Formula & Symmetry & System & Functional & Result \\
\hline
Hg3Cd3SeTe5 & P3m1 & - & PBEsol & elastic stiffness constant C$_{44}$ 11.22 GPa; isotropic Poisson ratio (VRH) 0.358; polycrystalline longitudinal elastic wave velocity v$_{l}$ 2.955 km/s; transverse elastic wave velocity in the polycrystal 1.388 km/s; Debye temperature Θ$_{D}$ from the average sound velocity 144.4 K \\
Ba2MgZnGe2 & P-4m2 & - & SevenNet-l3i5 (machine-learned potential) & largest normal-mode wavenumber at the simulation cell's Brillouin-zone center 204.9 cm⁻¹; mixing enthalpy with respect to P4/nmm BaMgGe and P4/nmm BaZnGe 8.170 meV/atom \\
PNO & I2$_{1}$2$_{1}$2$_{1}$ & +1.6% uniaxial strain along [100] & r²SCAN & strain energy E$_{s}$ 0.987 meV/atom; stress along the uniaxial loading direction (positive for tension) 1.609 GPa \\
delafossite AgAlO2 & R-3m & - & B3PW91 & computed minimum direct band gap 4.526 eV \\
CdIn$_{4}$P$_{4}$S & R3m & - & r²SCAN & m$_{e}$* 0.08 m₀ \\
Mg2In3AlO8 & R-3m & - & PBEsol & bulk elastic modulus 148 GPa \\
MgHfSb & P4/nmm & - & HSE06 & lowest Γ-point phonon frequency excluding acoustic modes (imaginary reported as negative) 96.39 cm⁻¹ \\
Ag$_{3}$BiSe$_{4}$ & P-43m & - & PET-OMAD-S (machine-learned potential) & formation energy -0.03 eV per atom \\